Simulation summary

According to PBE+D3, Cd3CaO4 (Pm-3m, no. 221) (remark: doubtful: it includes the strain energy of another functional's geometry) has a formation energy referenced to the Fm-3m phases of CdO and CaO of -4.693 meV per atom.